Compound, Symmetry, System, experimental value, Theory, Remark, Result
FeGaGeMn5, "Amm2, orthorhombic", -, -, HSE06, -, magnetic moment per atom 2.97 μB per atom
BaSr2In3, -, "(101) film, about 8 Å thick ({310} on the underlying cubic axes)", -, PBEsol, doubtful, work function 2.99 eV
GePdPt (100) surface, "I-4m2, tetragonal", d_slab = 9.9 Å, -, r²SCAN+SOC, doubtful: it includes the strain energy of another functional's geometry, surface energy γ 1.30 J/m2
AlC3Zr4, "P63/mmc, hexagonal", -, -, r²SCAN, -, D(E) averaged from about 0.4 eV below to about 0.4 eV above EF 0.234 states/eV per atom
Ca4MgAg, P4/mmm, "neutral Mg-on-Ca antisite (4-fold site), 24-atom cell, from the pure elements", -, r²SCAN, -, E_form 0.17 eV
chalcopyrite CuBSe2, I-42d, "(110) surface, 9.3 Å film", -, PBEsol, -, surface energy γ 0.35 J/m2
MgAg2SnTe2Se2, Fmm2, -, -, HSE06, -, ΔH_mix relative to MgAg2SnTe4 (I-42m) and MgAg2SnSe4 (I-42m) 13.26 meV/atom
L12 MnPt3, "Pm-3m, cubic", "gallium substitutional on manganese (Ga_Mn), 1 out of 8", -, r²SCAN+rVV10, -, D(E) averaged from about 0.4 eV below to about 0.4 eV above EF 0.678 states/eV per atom; spin polarization around the Fermi energy 12.61 %; net spin magnetic moment per cell 31.12 μ_B; maximum spin magnetic moment on a single atom 4.044 μ_B
CMo2 (11-20) surface, "R-3m, rhombohedral", d_slab = 8.9 Å, "bulk MoC0.5 (alloy, β, hexagonal, P63/mmc): band gap = 0 eV (a metal, no gap)", HSE06, -, calculated bandgap 0.00 eV
Bi2OS2, "C2/m, monoclinic", -, -, r²SCAN, -, lattice parameter along the a axis 11.18 Å; b 4.154 Å; c-axis lattice parameter 10.63 Å; D_calc 6.828 g/cc; mean nearest-neighbour distance 2.402 Å; β (conventional cell) 101.0 degrees
YAuSi, P31m, "neutral Si vacancy (next to 6 Au and 3 Y), 27-atom cell", -, LDA, -, D(E) averaged from about 0.4 eV below to about 0.4 eV above EF 0.316 states/eV per atom
Cu4Si2Y3 (001) surface, "C2/m, monoclinic", d_slab = 7.7 Å, -, PET-OMat-S (machine-learned potential), -, surface energy γ 1.12 J/m2